DFT results

Within HSE06 ΔSCF on r²SCAN+rVV10 geometries, a surface Hf atom (bonded to 6 O, and to Br of the adsorbate; 1.3 Å below the adsorbate-free surface's top heavy atom; one of 4 alike) beside reacted SiBr4 (split into Br3Si (on Hf and O) and Br (on Hf)) on bare monoclinic-phase HfO2 (-111) substrate (0.76 nm⁻² coverage) (remark: its lab check passed, but had no case like this; other products may be lower; less sure for a transition metal in a compound) is found to have a core-level Hf 4f7/2 binding-energy shift (relative to the substrate's own line) of 0.01 eV.